| Formula | Space group | Case | Theory | Remark | Result |
|---|---|---|---|---|---|
| a-GaZnO (Ga:Zn = 1:1) | - | O atom (bonded to 2 Ga and 1 Zn; 2.59 Å from the defect) at interstitial H (charge -1; as H on metal; nearest metals Zn at 1.7 Å, Zn at 1.8 Å, Ga at 2.5 Å, Zn at 3.1 Å and Ga at 3.3 Å) | HSE06 on r2SCAN geometries | such values missed their lab check; a learned potential made the glass; usually not the lowest form at this charge | ¹⁷O quadrupolar coupling constant C_Q 5.93 MHz |
| clean Cu$_2$O(111) | - | ordered monolayer of the phosphonic acid C2H7O3P (R-PO(OH)2 → RPO3H* + H*, R = ethyl, H* on a surface anion), 3.23 molecules per nm², 1 per cell | BEEF-vdW on rev-vdW-DF2 geometries | not checked against measurements; a non-stoichiometric surface may be more stable; includes a rearrangement of the surface | reaction energy per molecule relative to the uncoated surface and gas-phase molecules (negative = favorable) -2.03 eV |
| Al$_3$Sc (L12, Cu3Au structure type), Σ5 (210)[001] symmetric tilt GB, Si on Sc site | - | substituting on the most compressed Sc site, one solute atom per 1.12 nm² | r²SCAN | not checked against measurements; the solute relaxes over 1 Å off that site | E$_{seg}$ relative to a substitutional site in bulk Al$_3$Sc (negative if bound) -1.31 eV |
| CH$_3$-functionalized α-cristobalite SiO$_2$(101) with 4.9 Si–CH$_3$ sites/nm² | - | F atom (in F5W; bonded to W; one of 5 alike) of reacted WF6 (split into CH3F5W (with CH3 from the slab, with no bond to the surface) and F (on Si)), coverage 0.61 per nm² | PBEsol ΔSCF on r2SCAN+rVV10 geometries | its lab check passed, but had no case like this; other products may be lower | F 1s core ionization energy (relative to the vacuum level of the surface with no adsorbate, calibrated using one experimental peak) 691.26 eV |
| nitrogen outdiffusion at the molybdenum (110) surface | - | the most weakly bound atom of an adsorbed layer of 5.3 N atoms/nm² (3 per cell), with the others left on the surface, from its most stable site 2.15 to 4.3 Å deep to that up to 2.15 Å deep | RPBE + harmonic transition-state theory on rescaled rev-vdW-DF2 geometries and vibrations | not checked against measurements | decadic logarithm of the 200 °C rate coefficient in s⁻¹ 0.1; decadic logarithm of the 300 °C rate coefficient in s⁻¹ 2.3; decadic logarithm of the 400 °C rate coefficient in s⁻¹ 3.9 |
| diamond cubic Si | - | C-Au pair (C$_{Si}$–Au$_{Si}$), charge -1, spin 1, about C3v symmetry, nucleus: Si with 4 Si at 2.36 Å, 6.22 Å from the atom with the most spin, mean of 3 alike | HSE | the isotropic part lacks core polarization | ²⁹Si A-tensor principal component of least magnitude -5.59 MHz; ²⁹Si hyperfine parameter A$_2$ (principal values ordered by magnitude) -5.73 MHz; largest-magnitude principal value of the ²⁹Si hyperfine tensor -9.32 MHz |
| amorphous InGaZnO$_4$ with a low mass density of 5.24 g cm⁻³ | - | Zn atom (bonded to 4 O; 3.06 Å from the defect) at an O vacancy holding one H (charge -1; as H on metal; the missing O was bonded to 2 In and 2 Zn; nearest metals In at 1.7 Å, Zn at 1.8 Å, In at 2.1 Å, Zn at 2.3 Å and Ga at 3.4 Å) | LAK on r2SCAN geometries | such values missed their lab check; a learned potential made the glass; it may ionize in a larger cell; metals trap two of the electrons, and in HSE06 such forms are almost never as stable as charge +1 | C_Q (e²qQ/h) of ⁶⁷Zn -10.9 MHz |
| gas-phase reaction BH2OH → BHOH + H | - | - | RPBE//PBE0-D3(BJ) | not checked against measurements | Δ$_r$H(298 K) 406.0 kJ mol⁻¹ |
| clean W(110) | - | reaction Zr(NMe2)4 → Zr(NMe2)3* + NMe2* (Zr(NMe2)4 = tetrakis(dimethylamido)zirconium) at a full inhibitor layer of butanethiol (bound by BuSH → C4H9* + S* + ½ H2; 2.7 per nm²), 1.48 nm² cell, gas at 10 Pa | transition-state theory on optB88-vdW//r2SCAN+rVV10 | not checked against measurements; from a constrained structure, not a true saddle; the inhibitors move aside, over an unknown barrier; the top may be a constrained point on the way into the layer; with estimated vibrations | log10 of the rate constant from the adsorbed state in s⁻¹ at 250 °C 0.4 |
| HfZrO4 | P-1 | Pb on Zr's site, an ordered alloy | r²SCAN | this charge state isn't settled | net atomic charge of Pb from Bader analysis, defect charge state +2 2.22 e |
| Ti(NH$_2$)Cl* dissociation into TiCl* and NH$_2$* on the N/Ti-terminated TiN(100) surface | - | - | optB88-vdW//rev-vdW-DF2 | this method puts whole depositions too far uphill | reaction energy with each species adsorbed separately 1.91 eV |
| Pd$_2$SrSb$_2$ | #129 | r2SCAN structure | r2SCAN with spin–orbit coupling + Boltzmann transport with a constant mean free path | the same calculation in r2SCAN missed its lab check; so anisotropic that a polycrystal's value can lie far from the mean | low-field ordinary Hall constant at 295 K for a field applied along the a direction (positive if hole-like) 1.64 ×10⁻¹⁰ m³/C; initial slope dρ_H/dB of the ordinary Hall resistivity at 295 K for B ∥ c (negative if electron-like) -1.81 ×10⁻¹⁰ m³/C; ordinary R$_H$ at 295 K (low-field limit, directional average, negative if electron-like) 0.491 ×10⁻¹⁰ m³/C |
| ScCl$_3$ + HN(CH$_3$)$_2$ → Sc(N(CH$_3$)$_2$)Cl$_2$ + HCl (protonolysis, gas phase) | - | - | collision-limit rate theory on PBE0-D3(BJ)//ωB97X-D3(BJ) | the same calculation in ωB97M-V missed its lab check on rates; no saddle was found, and the real rate may be far lower; the pair may be trapped as a complex | log10 k$_∞$ at 100 °C (upper limit, k$_∞$ in cm³ molecule⁻¹ s⁻¹) -21.2; log10 k$_∞$ at 200 °C (upper limit, k$_∞$ in cm³ molecule⁻¹ s⁻¹) -18.8; log10 k$_∞$ at 300 °C (upper limit, k$_∞$ in cm³ molecule⁻¹ s⁻¹) -17.3; log10 k$_∞$ at 400 °C (upper limit, k$_∞$ in cm³ molecule⁻¹ s⁻¹) -16.2 |
| gas-phase dissociation Rh(OMe)2⁺ (rearranged) → Rh(OMe) + OCH3⁺ (rearranged) | - | - | ωB97M-V//ωB97X-D3(BJ) | not checked against measurements; unsure, as CCSD(T) disagrees | dissociation energy at 0 K 3.08 eV |
| a-Ga$_2$O$_3$ | - | Ga atom (bonded to 4 O; 2.77 Å from the defect) at interstitial H (charge +1; as a hydroxyl; nearest metals Ga at 2.3 Å, Ga at 2.3 Å, Ga at 2.8 Å, Ga at 2.8 Å and Ga at 3.2 Å) | LAK on r2SCAN geometries | such values missed their lab check; a learned potential made the glass | NQCC C_Q for Ga-71 13.6 MHz |
| surface-bound CHCCHCCF$_2$ on aluminum-terminated θ-CuAl$_2$(001) | - | - | detailed balance with unit sticking on rev-vdW-DF2 | this method missed its lab check on binding energies | log₁₀ of the desorption rate coefficient in s⁻¹ at 200 °C -21.0; log₁₀ of the desorption rate coefficient in s⁻¹ at 300 °C -13.9; log₁₀ of the desorption rate coefficient in s⁻¹ at 400 °C -8.9 |
| reaction TiCpCl3(g) + 2 SiCl4(g) + 8 H2(g) → TiSi2(s) + 5/2 C2H4(g) + 11 HCl(g) | - | - | RPBE//rev-vdW-DF2 | this method missed its lab check, putting depositions too far uphill | ZPE-uncorrected reaction energy (electronic energies only) 7.90 eV; Gibbs reaction energy at 200 °C, all gases at 1 bar each 5.87 eV; Gibbs reaction energy at 300 °C, all gases at 1 bar each 5.38 eV; Gibbs reaction energy at 400 °C, all gases at 1 bar each 4.91 eV |
| rutile (100) TiO$_2$/GeO$_2$ SL | - | 5 and 1 cation planes in turn, stress-free, space group P2/m, the ideal rutile cell's axes | PBEsol on r2SCAN+rVV10 geometries | not checked against measurements | mean Ti Born charge Z* parallel to a 5.68 e; mean Born effective charge Z*$_{bb}$ of Ti 5.88 e; average Born effective charge of Ti along the c axis 7.65 e; mean Ge Born charge Z* parallel to a 6.10 e; mean Born effective charge Z*$_{bb}$ of Ge 5.23 e; average Born effective charge of Ge along the c axis 4.47 e |
| cubic ZrN | - | vacancy-Ta pair (v$_{Zr}$–Ta$_{Zr}$), in the lowest form on its migration path | GGA-PBEsol | a rival form or path lies close; not checked against measurements | lowest eigenvalue of the elastic dipole tensor (positive for lattice expansion) -10.3 eV; second-largest principal component of the elastic dipole tensor (positive if the defect expands the lattice) -10.3 eV; largest principal value of the elastic dipole tensor (positive for lattice expansion) -9.7 eV |
| I2 adsorbed on Si-terminated NbSi2(10-12) | - | - | rev-vdW-DF2 | this method missed its lab check; some starts fell apart, so it may be short-lived | E$_{ad}$ (negative = bound) -0.74 eV; formation energy relative to HI(g) and H$_2$(g) -0.72 eV |
| w-GaN:Lu with Lu at 4.17% of cation sites | - | stress-free, one quasi-random Ga46Lu2N48 cell, single domain | r2SCAN+rVV10 | this method missed its lab check | d33 3.3 pm/V; d31 -1.6 pm/V; d15 -3.4 pm/V; effective piezoelectric coefficient d33,f of a clamped film along c 2.34 pm/V |
| amorphous In-Ga-Zn oxide (In:Ga:Zn = 4:1:1) | - | O atom (bonded to 3 In and 1 Ga at 1.94 to 2.55 Å), defect-free, quenched sample 4 | r²SCAN | such values missed their lab check; a learned potential made the glass | ¹⁷O quadrupolar coupling constant C_Q 3.04 MHz; asymmetry η$_Q$ of the quadrupole coupling tensor 0.70 |
| second transition state (TS2) on the pathway in which HF$_2$⁻ attacks Si(GeH$_3$)F$_2$-GeH$_3$ (a cluster representing SiGe) in water and breaks its Si–Ge bond | - | 3 further explicit waters, etchant at 1 mol/L, associative path; at this point: Si-F forms and H transfer | ωB97M-V/SMD//B3LYP-D4 | - | Wiberg bond order between the central Si and the leaving Ge 0.84; central Si atomic charge (IAO) 1.36 e; IAO charge q(Ge) of the leaving atom 0.12 e; Wiberg bond index of the forming Si–F bond 0.17 |
| YAl3N4 | Cm | Hf on Y's site, an ordered alloy, with the pure elements as reservoirs | r2SCAN with HSE06 band edges | not checked against measurements | formation energy (E$_F$ = E$_g$/2) -1.68 eV; lowest-formation-energy charge state at midgap 1 e |